DFT results

[r2SCAN ΔSCF on r2SCAN+rVV10 geometries] amorphous SiO2 with 4.1 Si-CH3 groups/nm², C atom (in a molecule with no bond to the surface; bonded to H, C and N; 1.4 Å below the adsorbate-free surface's top heavy atom) of intact adsorbed imidazole, areal coverage of 0.69 per square nanometer (remark: its lab check passed, but had no case like this; one small patch, and a learned potential made the glass): C 1s XPS peak position on a binding-energy scale zeroed at the adsorbate-free surface's vacuum level and calibrated with one measured line = 289.87 eV